DFT results

bare Cu(111) versus AlN(0001), with NH2 on three in four of the top Al atoms and NH3 on the rest, initial uptake of bis(cyclopentadienyl)dimethylhafnium with no inhibitor, precursor at 10 Pa
functional: transition-state theory on rev-vdW-DF2//r²SCAN+rVV10 (no better than guessing on published processes)
remark: this method missed its lab check on sticking probabilities; first steps on ideal surfaces, not a film's selectivity; the limits are for a further step that takes 1 s or no time; this approach missed its lab check on selectivity; uptake on AlN is rough; uptake on Cu(111) may be too high
lower estimate of log10 of the relative uptake rate, Cu(111) vs. AlN, at T = 150 °C: 12.4
lower estimate of log10 of the relative uptake rate, Cu(111) vs. AlN, at T = 250 °C: 9.7
lower estimate of log10 of the relative uptake rate, Cu(111) vs. AlN, at T = 350 °C: 8.1
upper limit of the log10 uptake-rate ratio Cu(111)/AlN at 150 °C: 18.1
upper limit of the log10 uptake-rate ratio Cu(111)/AlN at 250 °C: 14.5
upper limit of the log10 uptake-rate ratio Cu(111)/AlN at 350 °C: 12.1